Calculated properties

LDA gives ordered Sn0.5Ge0.5S1.5Se0.25Te0.25 (space group Cm, #8) (remark: doubtful: it includes the strain energy of another functional's geometry) a mixing energy relative to Sn4S6SeTe and Ge4S6SeTe in the R3m structure of 10.55 meV per atom.